Crystal; Space group; Case; Theory; Remark; Result
monoclinic Na2Cr2TiSe6; C2/m; -; r²SCAN + SOC; -; "orbital magnetic moment of chromium with spins along [1 0 −0.47] 0.003 μB; orbital magnetic moment of chromium with spins along the b axis 0.001 μB"
tetragonal Cs3MnH5; I4/mcm; -; r²SCAN + SOC; -; "magnetic anisotropy constant K 0.027 MJ/m³; E_MAE 0.037 meV per magnetic atom"
Ba4VN4; P-1; holes; HSE06 + SOC; -; S (900 K, doping 1e+18 cm⁻³) 1 μV K⁻¹
rhombohedral ordered CdTe0.8S0.2; R3m; -; HSE06 + SOC; -; intrinsic S at 600 K -366 μV K⁻¹
orthorhombic MnFe6Co5; Cmmm; -; r²SCAN + SOC; -; "magnetic anisotropy constant K 0.050 MJ/m³; E_MAE 0.0036 meV per magnetic atom; anisotropy field Ba 0.051 T; hardness parameter κ 0.10; theoretical limit of the magnetic energy product (BH)_max 98 kJ/m³"
tetragonal LaFeRuGe2; I-4m2; -; r²SCAN + SOC; -; "orbital magnetic moment of iron with spins along [1 0 0.02] 0.085 μB; orbital magnetic moment of ruthenium with spins along [1 0 0.02] 0.005 μB; orbital magnetic moment of iron with spins along the b axis 0.083 μB; orbital magnetic moment of ruthenium with spins along the b axis 0.006 μB"
monoclinic ZnBe2Se3; Cc; -; DFT-r2SCAN; -; effective mass of the hole polaron 0.71 m_0
monolayer BiOBr on Ag(100); -; -; r²SCAN+rVV10 with HSE06 band edges; this method failed a lab check: a barrier's change between two contacts, against spectra; Schottky barrier Φn -0.578 eV
tetragonal TiTaNi14; P4/mmm; -; r²SCAN + SOC; -; "magnetic anisotropy constant K 0.0072 MJ/m³; E_MAE 0.0020 meV per magnetic atom"
Mn7AuN2; P4/mmm; -; r²SCAN + SOC; -; "magnetic anisotropy constant K -0.080 MJ/m³; E_MAE -0.0091 meV per magnetic atom"
monoclinic Cu3POSe3; Cm; F at the O position; DFT-HSE06; -; "transition level ε(1-/1+) measured from the VBM 0.32 eV; transition level ε(1-/1+) measured down from the CBM 0.95 eV"
monoclinic Li4SnOsO6; C2; -; DFT-HSE06; -; calculated VBM–CBM gap 1.8 eV